Computed values

HfO2(-111) (monoclinic, clean surface), F atom (in F5Mo; bonded to Mo, and to Hf of the surface; one of 2 alike) of the adsorbed product of the step MoF6 → MoF5* + F*, surface concentration Γ = 0.76 nm⁻² by HSE06 ΔSCF on r²SCAN+rVV10 geometries (remark: not checked against measurements; the product may have lower forms) -> F 1s XPS chemical shift referenced to the F atom bonded to Mo in the free MoF6 molecule -3.02 eV
hydroxylated α-quartz SiO2(0001) (9.7 geminal OH/nm²), F atom (bonded to B; one of 3 alike) of intact adsorbed BF3, surface concentration Γ = 0.70 nm⁻² by r²SCAN ΔSCF on r²SCAN+rVV10 geometries (remark: not checked against measurements) -> F 1s XPS chemical shift referenced to the F atom bonded to B in the free BF3 molecule -2.89 eV, initial-state F 1s chemical shift referenced to B-bonded F in the free BF3 molecule -1.58 eV, F 1s BE shift due to final-state effects, referenced to F bound to B in BF3 vapor -1.31 eV